Relaxed structures from a DFT study of these cases:
- an O vacancy with added NH near the interface of monoclinic HfO2(001) on amorphous SiO2
- an O vacancy near the interface of monoclinic HfO2(001) on amorphous SiO2

They can include metastable forms and reference structures, such as a clean host or a free molecule. Learned potentials proposed many of the starting structures, and made any amorphous part.

A periodic cell (HHf50NO177Si39), relaxed in HSE06:
268
Lattice="11.4649 0 0 0.1224 11.5557 0 0 0 26.6217" pbc="T T T"
O 10.504 1.835 0.107
O 0.532 4.087 0.053
O 2.882 8.651 0.092
O 7.944 8.836 0.1
O 3.459 11.331 0.091
O 1.184 6.743 0.21
O 6.166 4.159 0.31
O 2.787 2.305 0.512
O 9.638 5.304 0.518
O 0.593 9.315 0.513
O 7.461 0.263 0.62
Hf 5.694 11.41 0.676
O 5.457 7.024 0.757
Hf 3.548 6.789 0.95
Hf 10.002 9.021 0.971
Hf 0.79 2.239 1.223
Hf 7.765 4.493 1.252
Hf 9.128 0.795 1.408
Hf 4.733 3.2 1.391
Hf 0.133 5.593 1.584
Hf 2.411 10.107 1.553
Hf 6.824 7.998 1.674
O 1.201 0.322 1.779
O 8.317 2.691 1.816
O 3.622 4.909 1.759
O 5.858 9.738 1.885
O 10.633 7.359 2.003
O 5.475 1.456 2.361
O 10.132 10.697 2.399
O 0.912 3.783 2.542
O 7.748 6.174 2.463
O 3.289 8.363 2.567
O 10.827 1.752 2.738
O 8.62 8.675 2.716
O 6.308 4.024 2.827
O 1.682 6.276 2.819
O 3.861 10.969 2.783
O 3.548 2.86 3.225
O 10.329 5.122 3.225
O 8.149 0.564 3.284
O 1.254 9.745 3.27
O 5.893 7.588 3.489
Hf 0.22 0.007 3.654
Hf 7.151 2.297 3.688
Hf 2.626 4.624 3.694
Hf 9.498 6.975 3.708
Hf 4.841 9.355 3.745
Hf 3.975 1.06 4.029
Hf 1.774 7.938 4.13
Hf 8.671 10.306 4.099
Hf 10.863 3.359 4.156
Hf 6.32 5.696 4.176
O 1.942 0.796 4.41
O 8.86 3.046 4.507
O 4.326 5.396 4.479
O 6.66 10.038 4.456
O 11.231 7.565 4.563
O 5.867 1.324 5.034
O 10.55 10.561 5.046
O 1.311 3.645 5.099
O 8.222 5.939 5.116
O 3.648 8.258 5.157
O 11.159 1.474 5.334
O 4.384 10.729 5.346
O 6.611 3.786 5.385
O 2.073 6.083 5.412
O 8.959 8.392 5.367
O 3.601 2.054 5.898
O 1.368 8.978 5.916
O 8.286 11.304 5.923
O 10.503 4.39 5.955
O 5.962 6.599 6.048
Hf 1.6 1.745 6.282
Hf 8.487 4.063 6.345
Hf 10.859 8.627 6.338
Hf 6.287 10.968 6.293
Hf 3.934 6.364 6.374
Hf 9.91 0.426 6.711
Hf 5.323 2.759 6.716
Hf 3.111 9.663 6.743
Hf 0.779 5.072 6.787
Hf 7.706 7.354 6.788
O 2.143 11.453 7.04
O 8.973 2.241 7.128
O 4.372 4.54 7.141
O 6.72 9.129 7.097
O 11.321 6.863 7.232
O 10.884 10.284 7.646
O 6.212 1.056 7.656
O 1.655 3.36 7.71
O 8.577 5.661 7.768
O 4.006 7.965 7.763
O 0.109 1.296 7.943
O 4.792 10.525 7.927
O 7.026 3.63 7.992
O 2.456 5.921 8.037
O 9.361 8.199 8.026
O 8.836 0.089 8.517
O 4.283 2.436 8.533
O 2.014 9.307 8.503
O 11.161 4.713 8.615
O 6.672 7.04 8.676
Hf 7.916 1.876 8.898
Hf 5.675 8.812 8.934
Hf 1.092 11.119 8.874
Hf 3.328 4.212 8.971
Hf 10.237 6.518 9.062
Hf 4.707 0.602 9.284
Hf 0.165 2.898 9.37
Hf 7.101 5.212 9.435
Hf 2.497 7.561 9.449
Hf 9.389 9.836 9.357
O 2.712 0.258 9.665
O 7.402 9.545 9.72
O 9.641 2.451 9.86
O 5.097 4.895 9.862
O 0.535 7.107 9.916
O 11.265 10.134 10.209
O 6.593 0.848 10.25
O 2.026 3.184 10.303
O 8.964 5.388 10.397
O 4.433 7.742 10.383
O 0.463 0.992 10.536
O 7.342 3.295 10.529
O 5.15 10.235 10.503
O 2.838 5.607 10.636
O 9.7 7.922 10.717
O 4.324 1.631 11.062
O 2.119 8.841 11.102
O 8.983 10.959 11.137
O 11.259 3.876 11.25
Hf 2.32 1.216 11.522
O 6.714 6.119 11.508
Hf 9.224 3.63 11.58
Hf 4.71 5.93 11.627
Hf 7.075 10.461 11.595
Hf 0.118 8.256 11.7
Hf 6.133 2.205 11.789
Hf 10.765 11.531 11.847
Hf 3.863 9.475 11.887
Hf 1.561 4.599 12.031
O 3.05 11.152 12.344
Hf 8.411 7.026 12.373
O 7.535 8.758 12.361
O 5.011 3.857 12.496
O 1.462 6.886 12.572
O 11.033 9.836 12.719
O 9.642 1.667 12.795
O 2.547 2.901 12.842
O 7.212 0.679 12.873
O 7.611 3.078 13.041
O 4.012 7.719 12.987
O 0.739 0.7 13.105
O 9.354 4.937 13.082
O 5.48 10.507 13.073
O 10.477 7.069 13.162
O 3.286 5.409 13.274
Si 4.001 3.098 13.543
O 4.768 1.586 13.602
Si 8.25 1.713 13.636
O 0.477 4.785 13.65
Si 2.718 6.904 13.584
Si 10.588 5.584 13.926
Si 5.046 0.04 14.229
O 8.044 6.902 14.346
O 1.596 9.889 14.267
Si 0.869 11.367 14.453
O 2.306 7.465 15.048
O 3.901 3.519 15.053
O 3.982 10.973 15.094
N 10.753 11.172 15.112
O 8.216 1.692 15.268
O 6.152 0.275 15.371
O 10.407 5.379 15.524
Si 1.587 8.846 15.515
O 8.937 9.078 15.522
O 1.629 0.516 15.645
H 10.332 0.451 15.606
Si 8.199 7.639 15.752
O 11.5 8.65 15.883
Si 10.312 9.764 15.992
Si 6.894 1.405 16.229
Si 2.928 11.148 16.287
O 6.009 2.761 16.435
O 6.745 7.849 16.405
Si 4.61 3.601 16.485
O 2.384 9.657 16.684
O 4.765 5.179 16.771
O 8.997 6.864 16.962
Si 10.237 5.842 17.058
O 3.541 2.985 17.514
O 10.155 10.213 17.527
O 3.442 0.339 17.557
O 0.123 6.576 17.564
O 7.215 0.786 17.686
O 4.56 7.73 17.657
Si 6.078 8.321 17.778
Si 4.183 6.169 17.919
O 6.338 9.904 17.869
O 2.602 6.016 18.101
O 10.009 4.663 18.191
Si 3.082 1.703 18.361
O 1.503 1.707 18.665
Si 7.03 11.096 18.712
Si 1.18 6.369 18.759
Si 10.042 10.566 19.08
O 6.646 7.692 19.174
O 4.949 5.677 19.252
O 10.75 0.361 19.369
O 8.454 10.724 19.403
O 1.298 7.708 19.632
O 3.957 1.748 19.699
Si 10.702 4.365 19.658
O 0.645 5.164 19.692
Si 0.381 1.455 19.809
O 5.928 11.408 19.847
O 11.007 2.817 19.956
Si 6.127 6.435 20.044
O 10.73 9.397 19.966
O 7.362 5.446 20.304
Si 0.716 8.911 20.508
O 1.817 10.108 20.451
Si 4.806 0.798 20.68
O 9.78 4.85 20.898
O 1.167 0.985 21.166
O 5.823 1.719 21.513
Si 8.317 5.01 21.53
O 5.461 6.829 21.476
O 3.79 11.549 21.542
Si 2.188 11.232 21.57
O 5.222 4.203 21.987
O 7.743 3.593 22.132
O 0.558 8.468 22.061
Si 6.243 3.005 22.369
Si 5.034 5.708 22.562
O 8.292 6.192 22.662
O 1.707 10.614 23.01
O 3.545 5.834 23.108
Si 0.75 9.334 23.41
O 6.008 5.848 23.844
O 6.063 2.479 23.899
O 10.778 9.811 23.949
Si 7.404 6.614 23.968
O 7.129 8.176 24.238
O 10.143 0.698 24.333
O 11.241 2.983 24.42
O 1.716 4.669 24.363
O 8.286 10.416 24.493
O 3.536 1.438 24.589
Si 3.222 5.176 24.561
O 1.344 8.419 24.599
O 10.723 5.501 24.756
Si 9.812 10.766 24.8
Si 4.813 2.436 24.9
O 4.15 3.895 24.93
Si 0.339 4.356 25.066
Si 11.101 1.611 25.21
O 8.162 6.034 25.279
Si 7.282 9.414 25.288
O 1.138 1.079 25.677
O 3.447 6.22 25.712
O 5.953 10.199 25.712
Si 9.693 6.216 25.768
Si 2.773 1.102 25.982
O 10.152 7.72 26.008
Si 1.385 8.223 26.196
O 5.216 1.835 26.369
O 9.976 10.762 26.417

A periodic cell (HHf50NO177Si39, charge +4), relaxed in HSE06:
268
Lattice="11.4649 0 0 0.1224 11.5557 0 0 0 26.6217" pbc="T T T"
O 10.526 1.831 0.123
O 0.547 4.07 0.057
O 2.941 8.621 0.11
O 7.986 8.829 0.08
O 3.483 11.325 0.083
O 1.225 6.728 0.243
O 6.223 4.118 0.298
O 2.843 2.299 0.498
O 9.666 5.317 0.489
O 0.65 9.306 0.517
O 7.509 0.276 0.601
Hf 5.751 11.403 0.583
O 5.516 6.999 0.763
Hf 10.054 9.01 0.947
Hf 3.606 6.769 0.956
Hf 0.834 2.234 1.202
Hf 7.817 4.492 1.232
Hf 4.768 3.175 1.32
Hf 9.175 0.783 1.391
Hf 2.46 10.102 1.532
Hf 0.161 5.578 1.557
Hf 6.872 8.014 1.639
O 1.248 0.317 1.791
O 8.377 2.697 1.846
O 3.688 4.889 1.783
O 5.888 9.748 1.87
O 10.681 7.354 2.015
O 5.523 1.474 2.344
O 10.184 10.701 2.424
O 0.953 3.783 2.54
O 7.797 6.184 2.452
O 3.335 8.368 2.587
O 8.665 8.685 2.716
O 10.883 1.748 2.757
O 6.368 4.038 2.823
O 1.722 6.268 2.823
O 3.887 10.969 2.8
O 3.569 2.835 3.204
O 10.342 5.099 3.213
O 8.174 0.551 3.273
O 1.287 9.733 3.265
O 5.943 7.599 3.481
Hf 7.199 2.295 3.643
Hf 2.683 4.611 3.648
Hf 0.395 11.549 3.632
Hf 9.542 6.969 3.675
Hf 4.892 9.358 3.712
Hf 4.026 1.062 3.991
Hf 10.912 3.356 4.126
Hf 6.37 5.707 4.123
Hf 1.816 7.934 4.093
Hf 8.736 10.315 4.074
O 1.993 0.784 4.435
O 4.372 5.407 4.476
O 6.723 10.04 4.472
O 8.916 2.983 4.571
O 11.274 7.555 4.585
O 5.911 1.325 5.044
O 1.348 3.638 5.104
O 8.256 5.936 5.107
O 10.602 10.553 5.079
O 3.69 8.256 5.161
O 11.21 1.473 5.383
O 6.66 3.793 5.381
O 2.11 6.085 5.413
O 9.005 8.402 5.378
O 4.435 10.72 5.357
O 3.654 2.073 5.895
O 10.547 4.444 5.928
O 1.421 9.001 5.912
O 8.351 11.371 5.935
O 6.005 6.636 6.031
Hf 1.667 1.747 6.247
Hf 6.356 10.992 6.244
Hf 8.548 4.074 6.302
Hf 3.987 6.399 6.307
Hf 10.918 8.657 6.301
Hf 9.974 0.434 6.72
Hf 5.381 2.774 6.667
Hf 0.822 5.08 6.723
Hf 7.738 7.383 6.73
Hf 3.158 9.678 6.703
O 4.421 4.56 7.115
O 6.795 9.176 7.128
O 2.183 11.459 7.083
O 9.165 2.325 7.307
O 11.398 6.89 7.27
O 6.322 1.095 7.692
O 1.679 3.388 7.716
O 8.619 5.71 7.735
O 10.938 10.299 7.685
O 4.043 7.995 7.777
O 4.859 10.565 7.933
O 0.162 1.283 8.032
O 7.088 3.645 7.967
O 2.495 5.962 8.031
O 9.399 8.213 8.054
O 4.334 2.448 8.525
O 2.036 9.3 8.512
O 8.873 0.09 8.572
O 11.147 4.7 8.602
O 6.693 7.085 8.659
Hf 7.967 1.887 8.903
Hf 3.412 4.261 8.885
Hf 5.717 8.852 8.904
Hf 1.159 11.093 8.877
Hf 10.293 6.541 8.994
Hf 4.845 0.624 9.228
Hf 0.22 2.913 9.313
Hf 7.164 5.25 9.318
Hf 2.565 7.561 9.394
Hf 9.376 9.816 9.35
O 2.83 0.266 9.668
O 5.167 4.967 9.801
O 7.389 9.579 9.799
O 0.562 7.155 10.017
O 2.068 3.234 10.243
O 6.681 0.877 10.31
O 9.683 2.105 10.303
O 9.021 5.422 10.287
O 11.231 10.21 10.274
O 4.42 7.851 10.416
O 7.421 3.387 10.496
O 0.61 1.092 10.623
O 2.903 5.642 10.595
O 5.118 10.284 10.572
O 9.729 8.012 10.808
O 4.477 1.69 11.026
O 2.12 8.99 11.107
O 11.293 3.92 11.196
O 8.964 10.877 11.221
Hf 2.538 1.464 11.277
Hf 9.27 3.853 11.522
O 6.812 6.229 11.498
Hf 10.418 0.354 11.55
Hf 4.827 5.955 11.555
Hf 0.165 8.323 11.646
Hf 6.996 10.534 11.64
Hf 6.269 2.293 11.824
Hf 3.85 9.426 11.918
Hf 1.576 4.689 11.96
O 5.168 3.993 12.454
O 1.577 6.911 12.537
Hf 8.384 7.179 12.464
O 7.436 8.884 12.521
O 2.511 11.379 12.505
O 2.614 2.997 12.76
O 11.489 10.432 12.811
O 7.22 0.712 12.93
O 4.126 7.648 12.932
O 7.951 3.013 12.966
O 9.418 5.186 13.008
O 5.195 10.723 13.092
O 3.368 5.321 13.214
O 10.572 7.312 13.239
O 9.841 1.28 13.257
O 4.885 1.857 13.539
Si 4.033 3.393 13.515
Si 1.428 10.751 13.526
O 0.49 4.901 13.573
Si 2.838 6.826 13.554
Si 8.338 1.635 13.755
Si 10.655 5.763 13.926
O 2.135 9.309 13.868
Si 4.94 0.335 14.229
O 8.012 6.93 14.402
O 8.936 10.661 14.726
O 3.546 0.142 14.98
O 1.193 11.468 14.965
O 3.875 3.617 15.065
O 2.551 7.196 15.109
H 10.571 11.523 15.091
N 10 10.658 15.23
O 8.103 1.759 15.35
O 6.011 0.36 15.414
Si 1.936 8.653 15.4
O 10.503 5.53 15.51
O 0.35 8.612 15.686
Si 8.065 7.24 15.97
Si 2.507 11.312 15.99
O 9.194 8.417 16.209
Si 6.772 1.488 16.304
Si 10.514 9.212 16.386
O 2.598 9.728 16.383
O 5.917 2.853 16.49
Si 4.515 3.69 16.546
O 6.664 7.779 16.485
O 4.627 5.262 16.853
O 8.567 6.081 16.991
Si 10.108 5.592 17.095
O 2.304 0.662 17.25
O 3.445 3.032 17.539
O 4.394 7.837 17.584
O 10.727 10.136 17.638
O 7.107 0.832 17.726
O 11.175 6.676 17.717
Si 5.925 8.376 17.789
O 6.28 9.951 17.793
O 2.339 6.177 17.93
Si 3.95 6.297 17.921
O 10.18 4.315 18.1
Si 2.843 1.765 18.315
Si 7.058 11.066 18.687
Si 0.966 6.428 18.758
O 1.517 2.131 19.109
Si 10.199 10.628 19.141
O 8.589 10.68 19.089
O 4.017 1.126 19.177
O 6.422 7.798 19.214
O 4.607 5.89 19.33
O 10.833 0.465 19.381
O 1.165 7.771 19.595
Si 10.661 4.303 19.696
O 0.569 5.175 19.687
O 6.141 11.274 19.994
Si 0.358 1.554 20.081
Si 5.893 6.535 20.078
O 7.111 5.503 20.214
O 10.724 9.51 20.16
O 10.896 2.842 20.323
Si 4.816 0.682 20.512
O 1.844 10.103 20.497
Si 0.721 8.933 20.596
O 9.58 4.982 20.665
O 5.598 1.925 21.146
O 1.117 0.921 21.366
Si 8.144 5.05 21.377
O 3.688 0.03 21.495
O 5.354 6.934 21.549
Si 2.232 11.201 21.642
O 7.62 3.601 21.939
O 5.12 4.299 21.971
O 0.619 8.421 22.116
Si 6.109 3.039 22.181
Si 4.974 5.778 22.615
O 8.196 6.183 22.551
O 1.837 10.533 23.078
O 3.497 5.887 23.189
Si 0.837 9.285 23.464
O 5.964 2.353 23.657
O 5.988 5.865 23.87
Si 7.406 6.599 23.914
O 10.882 9.796 24.01
O 7.169 8.165 24.201
O 10.178 0.68 24.335
O 11.193 2.989 24.428
O 1.769 4.529 24.386
O 3.514 1.402 24.548
O 8.359 10.388 24.48
Si 3.244 5.109 24.586
O 1.414 8.337 24.626
O 10.816 5.537 24.748
Si 4.826 2.37 24.786
Si 9.875 10.747 24.807
O 4.23 3.854 24.893
Si 0.36 4.333 25.059
Si 11.107 1.615 25.212
O 8.228 6.021 25.189
Si 7.339 9.389 25.244
O 1.151 1.111 25.708
Si 9.736 6.22 25.724
O 6.009 10.18 25.672
O 3.46 6.104 25.784
Si 2.795 1.093 25.961
O 10.193 7.72 26.013
Si 1.44 8.194 26.216
O 5.268 1.794 26.269
O 10.017 10.762 26.437

A periodic cell (HHf50NO177Si39, charge +6), relaxed in HSE06:
268
Lattice="11.4649 0 0 0.1224 11.5557 0 0 0 26.6217" pbc="T T T"
O 0.598 4.052 0.002
O 8.221 8.687 0.013
O 10.581 1.77 0.097
O 3.553 11.257 0.071
O 2.913 8.47 0.179
O 6.322 4.075 0.325
O 9.692 5.189 0.411
O 0.686 9.311 0.443
O 7.555 0.252 0.597
O 2.876 2.229 0.576
O 5.584 7.029 0.578
Hf 5.8 11.377 0.654
Hf 3.765 6.782 1.146
Hf 10.121 9.068 1.055
Hf 0.875 2.167 1.202
Hf 7.883 4.421 1.288
Hf 9.21 0.76 1.394
Hf 4.845 3.137 1.366
Hf 0.15 5.481 1.567
Hf 6.945 7.963 1.585
Hf 2.51 10.083 1.557
O 1.303 0.268 1.812
O 8.45 2.632 1.877
O 3.883 4.894 1.865
O 10.701 7.293 1.947
O 6.02 9.708 1.911
O 5.576 1.423 2.374
O 7.845 6.162 2.42
O 10.236 10.64 2.403
O 0.994 3.752 2.515
O 1.789 6.271 2.608
O 3.403 8.343 2.591
O 8.711 8.647 2.717
O 10.94 1.69 2.758
O 6.441 3.973 2.849
O 3.968 10.917 2.78
O 10.37 5.038 3.132
O 3.615 2.81 3.223
O 1.315 9.684 3.228
O 8.228 0.492 3.272
O 5.911 7.5 3.353
Hf 2.73 4.578 3.636
Hf 7.258 2.238 3.693
Hf 9.569 6.937 3.68
Hf 4.973 9.321 3.73
Hf 0.454 11.523 3.671
Hf 4.074 1.025 4.019
Hf 10.96 3.295 4.149
Hf 6.401 5.658 4.132
Hf 1.85 7.901 4.094
Hf 8.763 10.275 4.116
O 2.046 0.729 4.442
O 4.408 5.351 4.491
O 11.314 7.515 4.536
O 6.775 9.948 4.514
O 8.972 2.937 4.58
O 5.957 1.288 5.054
O 1.395 3.607 5.081
O 8.293 5.911 5.07
O 3.728 8.231 5.141
O 10.64 10.531 5.064
O 2.136 6.06 5.322
O 4.487 10.695 5.347
O 11.264 1.449 5.378
O 6.714 3.761 5.39
O 9.059 8.364 5.363
O 3.698 2.036 5.895
O 10.584 4.437 5.885
O 1.456 8.976 5.867
O 8.386 11.343 5.932
O 6.034 6.642 5.986
Hf 1.714 1.72 6.278
Hf 8.588 4.046 6.324
Hf 4.015 6.377 6.304
Hf 10.955 8.632 6.309
Hf 6.386 10.965 6.285
Hf 10.007 0.414 6.743
Hf 5.418 2.756 6.691
Hf 0.854 5.06 6.717
Hf 7.766 7.369 6.739
Hf 3.191 9.656 6.706
O 4.465 4.547 7.109
O 6.841 9.16 7.142
O 2.225 11.436 7.082
O 11.431 6.869 7.239
O 9.206 2.308 7.305
O 6.344 1.068 7.693
O 1.709 3.366 7.694
O 8.639 5.69 7.707
O 10.973 10.271 7.664
O 4.073 7.975 7.756
O 4.885 10.54 7.93
O 0.202 1.255 8.027
O 7.123 3.617 7.968
O 2.52 5.947 7.976
O 9.432 8.192 8.033
O 4.359 2.436 8.523
O 2.051 9.277 8.475
O 8.904 0.072 8.562
O 11.186 4.686 8.568
O 6.719 7.066 8.634
Hf 7.998 1.87 8.922
Hf 3.432 4.251 8.882
Hf 5.74 8.833 8.924
Hf 1.187 11.068 8.897
Hf 10.319 6.526 8.997
Hf 4.859 0.608 9.243
Hf 0.229 2.897 9.321
Hf 7.184 5.235 9.324
Hf 2.582 7.549 9.389
Hf 9.389 9.787 9.363
O 2.845 0.249 9.679
O 5.184 4.961 9.784
O 7.404 9.568 9.804
O 0.58 7.151 9.99
O 2.086 3.222 10.231
O 9.054 5.385 10.248
O 6.697 0.876 10.304
O 9.71 2.111 10.269
O 11.248 10.195 10.264
O 4.435 7.844 10.392
O 7.442 3.375 10.494
O 2.912 5.64 10.549
O 0.626 1.083 10.627
O 5.136 10.279 10.571
O 9.747 8 10.767
O 4.487 1.67 11.028
O 2.134 8.997 11.068
O 11.306 3.915 11.179
O 8.981 10.877 11.213
Hf 2.55 1.463 11.297
Hf 9.283 3.844 11.529
Hf 4.837 5.965 11.536
O 6.831 6.229 11.466
Hf 10.431 0.356 11.566
Hf 0.17 8.331 11.628
Hf 7.007 10.549 11.654
Hf 6.277 2.3 11.828
Hf 1.587 4.695 11.947
Hf 3.846 9.458 11.921
O 5.174 4.001 12.413
O 1.574 6.919 12.492
Hf 8.359 7.182 12.507
O 7.444 8.902 12.524
O 2.515 11.367 12.516
O 2.63 3.01 12.762
O 11.489 10.455 12.808
O 7.239 0.728 12.927
O 4.121 7.676 12.909
O 7.938 3.041 12.969
O 9.413 5.213 12.984
O 3.373 5.351 13.149
O 5.197 10.753 13.086
O 9.843 1.346 13.223
O 10.555 7.337 13.228
O 4.889 1.881 13.547
Si 4.059 3.418 13.503
O 0.49 4.922 13.545
Si 2.832 6.845 13.519
Si 1.424 10.75 13.544
Si 8.341 1.666 13.762
Si 10.656 5.784 13.902
O 2.099 9.287 13.851
Si 4.941 0.354 14.238
O 7.885 6.929 14.406
O 8.985 10.719 14.737
O 3.548 0.165 14.988
O 3.971 3.773 15.026
O 1.209 11.454 14.991
O 2.526 7.171 15.075
N 10.016 10.679 15.303
H 10.592 11.551 15.264
O 6.026 0.381 15.406
O 8.101 1.798 15.352
Si 1.919 8.629 15.392
O 10.474 5.553 15.474
O 0.342 8.615 15.714
Si 7.986 7.256 15.977
Si 2.534 11.278 16.009
O 9.163 8.397 16.125
Si 6.767 1.517 16.306
O 2.635 9.687 16.347
Si 10.481 9.169 16.407
O 5.893 2.865 16.513
Si 4.5 3.716 16.55
O 6.64 7.833 16.584
O 4.604 5.247 17.014
Si 10.047 5.61 17.044
O 8.501 6.07 16.953
O 2.36 0.539 17.329
O 3.336 2.992 17.375
O 4.32 7.843 17.579
O 7.1 0.854 17.721
O 11.073 6.727 17.683
O 10.627 10.07 17.686
Si 5.825 8.426 17.847
O 6.153 10.009 17.844
O 2.235 6.201 17.896
O 10.148 4.321 18.022
Si 3.848 6.328 17.975
Si 2.753 1.803 18.272
Si 0.866 6.477 18.723
Si 6.971 11.123 18.706
O 1.348 2.183 18.921
O 8.481 10.672 19.132
Si 10.091 10.641 19.155
O 10.706 0.5 19.322
O 3.904 1.367 19.276
O 6.227 7.907 19.329
O 4.379 6.028 19.465
O 1.078 7.839 19.528
Si 10.559 4.341 19.628
O 0.442 5.253 19.681
Si 0.245 1.612 19.96
O 6.053 11.44 19.99
Si 5.685 6.649 20.191
O 10.651 9.579 20.221
O 10.796 2.891 20.274
O 6.896 5.598 20.26
O 1.787 10.161 20.444
O 9.402 4.998 20.523
Si 0.667 8.99 20.548
Si 4.724 0.815 20.55
O 1.062 1.02 21.228
O 5.472 2.018 21.295
Si 8.023 5.132 21.312
O 3.607 0.088 21.493
Si 2.144 11.301 21.551
O 5.206 7.003 21.705
O 7.458 3.745 21.969
O 0.634 8.45 22.073
O 4.878 4.384 22.161
Si 5.966 3.178 22.271
O 8.23 6.287 22.463
Si 4.915 5.867 22.814
O 1.671 10.697 23.002
Si 0.834 9.356 23.38
O 3.612 6.141 23.696
O 5.925 2.564 23.788
Si 7.461 6.669 23.827
O 6.114 5.827 23.901
O 7.162 8.211 24.148
O 10.862 9.623 24.08
O 10.285 0.563 24.306
O 1.83 4.469 24.302
O 11.364 2.804 24.371
O 1.634 8.525 24.516
O 8.368 10.4 24.497
O 3.528 1.528 24.615
O 10.771 5.263 24.577
Si 9.901 10.68 24.805
Si 4.821 2.496 24.928
Si 3.156 5.158 24.884
Si 0.435 4.181 24.974
O 8.331 6.191 25.122
Si 11.202 1.478 25.21
O 4.208 3.971 25.291
Si 7.406 9.351 25.256
Si 9.797 5.96 25.61
O 1.219 0.99 25.773
O 6.091 10.059 25.819
Si 2.862 1.057 26.004
O 10.613 7.43 25.989
Si 1.494 8.292 26.067
O 2.802 6.022 26.198
O 5.293 1.779 26.342
O 0.476 6.897 26.298
O 10.045 10.71 26.436
